Simulation summary

Calculations on V8N [Fm-3m, no. 225] with r2SCAN meta-GGA yield a lowest optical phonon at the zone centre (negative if imaginary) of -97.55 cm⁻¹.